Computed values

PBE run on YNbPdZn in No. 6 finished: mean distance d_avg of the 5 nearest atoms from the Pd site = 2.766 Å